{"compound": "single Mo adatom on W(110) with Sn in a quarter of its top layer", "method": "transition-state theory on PBEsol with r2SCAN+rVV10's prefactor", "remark": "not checked against measurements; the added element's arrangement is assumed; the prefactor is assumed, and may be tenfold off", "rate per path of the adatom exchange mechanism with a surface-layer atom at 25 °C [s⁻¹]": 1.1e-23, "rate per path of the adatom exchange mechanism with a surface-layer atom at 100 °C [s⁻¹]": 1.6e-16, "rate per path of the adatom exchange mechanism with a surface-layer atom at 250 °C [s⁻¹]": 2.2e-08, "rate per path of the adatom exchange mechanism with a surface-layer atom at 400 °C [s⁻¹]": 0.00072}
{"compound": "single Ru adatom on Mo(110) with Pt in a quarter of its top layer", "method": "transition-state theory on PBEsol with r2SCAN+rVV10's prefactor", "remark": "not checked against measurements; the added element's arrangement is assumed; the prefactor is assumed, and may be tenfold off", "rate per path of the adatom exchange mechanism with a surface-layer atom at 25 °C [s⁻¹]": 1.5e-05, "rate per path of the adatom exchange mechanism with a surface-layer atom at 100 °C [s⁻¹]": 0.039, "rate per path of the adatom exchange mechanism with a surface-layer atom at 250 °C [s⁻¹]": 300, "rate per path of the adatom exchange mechanism with a surface-layer atom at 400 °C [s⁻¹]": 43000}